Simulation summary

r2SCAN+rVV10 predicts that tetragonal MgSc3FeCo [I4/mmm] has a formation energy per atom of -0.09 eV per atom. hybrid DFT (HSE06) gives orthorhombic Mo5Ir [Cmmm] a formation energy per atom of 0.10 eV per atom. PET-MAD-S 1.6 (machine-learned potential) gives LaRuAs2 [R-3m] a formation energy per atom of -0.90 eV per atom. PBEsol+D3(BJ) predicts that AuAlS2 [R-3m] (remark: doubtful: it includes the strain energy of another functional's geometry) has a formation energy per atom of -0.79 eV per atom. MACE-MPA-0 (machine-learned potential) gives triclinic Li2AcAlTeSe2S [P1] a formation energy per atom of -1.35 eV per atom. DFT (r2SCAN) gives Hf2TaNbC4 [P2/m] a formation energy per atom of -0.96 eV per atom. PET-OMAD-S (machine-learned potential) predicts that hexagonal YRuGa [P-6m2] has a formation energy per atom of -0.45 eV per atom. r2SCAN+D3(BJ)-ATM gives TlGaCl5F [P1] (remark: doubtful: it includes the strain energy of another functional's geometry) a formation energy per atom of -1.26 eV per atom. SCAN predicts that GaAlB2As4 [Cm] (remark: doubtful: it includes the strain energy of another functional's geometry) has a formation energy per atom of -0.14 eV per atom. optB88-vdW predicts that cubic W3P [Pm-3n] has a formation energy per atom of 0.25 eV per atom. hybrid DFT (HSE06) predicts that tetragonal GeSi4C5 [I-4] (remark: doubtful: it includes the strain energy of another functional's geometry) has a formation energy per atom of -0.18 eV per atom. rVV10 predicts that rhombohedral As2Sb2S3Te3 [R-3m] has a formation energy per atom of -0.07 eV per atom. r2SCAN+rVV10 predicts that orthorhombic HfMo2NbN4 [Pmm2] (remark: doubtful: it includes the strain energy of another functional's geometry) has a formation energy per atom of -1.08 eV per atom. DFT (r2SCAN) gives KNa2Au3Sb2 [R-3m] a formation energy per atom of -0.49 eV per atom. rSCAN gives tetragonal Li2CdSiSe4 [I-42m] (remark: doubtful: it includes the strain energy of another functional's geometry) a formation energy per atom of -0.97 eV per atom. hybrid DFT (HSE06) gives Nb3V2Cr [Cmmm] a formation energy per atom of 0.21 eV per atom. PET-MAD-S 1.6 (machine-learned potential) predicts that MgAgP [P4/nmm] has a formation energy per atom of -0.35 eV per atom. vdW-DF-cx predicts that trigonal In3AlAs2P2 [P3m1] (remark: doubtful: it includes the strain energy of another functional's geometry) has a formation energy per atom of -0.22 eV per atom. DFT (r2SCAN) gives monoclinic Sr6Te5Se [C2/m] a formation energy per atom of -2.09 eV per atom. hybrid DFT (HSE06) gives cubic CoPd3Si8 [Pm-3m] a formation energy per atom of -0.27 eV per atom. DFT-PBEsol predicts that rhombohedral In5N3As2 [R3m] has a formation energy per atom of 0.13 eV per atom. DFT (LDA) gives tetragonal Ni5Au [P4/mmm] (remark: doubtful: it includes the strain energy of another functional's geometry) a formation energy per atom of 0.12 eV per atom. DFT (r2SCAN) predicts that TiIrHgAl [F-43m] has a formation energy per atom of -0.37 eV per atom. r2SCAN+D3(BJ) predicts that rhombohedral Rb3NbSe3Te [R3m] has a formation energy per atom of -1.23 eV per atom. r2SCAN+SOC gives hexagonal ScZr3 [P-6m2] a formation energy per atom of -0.01 eV per atom. vdW-DF3-opt2 predicts that rhombohedral Cd2Zn3Se3Te2 [R3m] (remark: doubtful: it includes the strain energy of another functional's geometry) has a formation energy per atom of -0.49 eV per atom. rVV10 predicts that monoclinic Au2N2C2SO [Pm] has a formation energy per atom of 0.05 eV per atom. r2SCAN+SOC predicts that tetragonal Ti5WZn2 [I4/mmm] has a formation energy per atom of -0.10 eV per atom. vdW-DF predicts that monoclinic CaNi3ZnAl [P2/m] has a formation energy per atom of -0.43 eV per atom. SevenNet-l3i5 (machine-learned potential) gives tetragonal Mg4NiZn3 [P4/mmm] (remark: doubtful: it relaxed to a cell whose proportions differ from the given one's by over 8%) a formation energy per atom of -0.12 eV per atom. optB88-vdW gives monoclinic RbCsPb2As2 [C2/m] (remark: doubtful: it includes the strain energy of another functional's geometry) a formation energy per atom of -0.37 eV per atom. DFT-PBEsol gives tetragonal Na2AgPO4 [I-42m] a formation energy per atom of -1.85 eV per atom.